| Formula | Symmetry | Theory | Minimum Cu–F interatomic distance [Å] | Minimum Fe–F interatomic distance [Å] |
|---|---|---|---|---|
| Cu2FeF6 | P21/c | r2SCAN+U | 1.88 | 1.99 |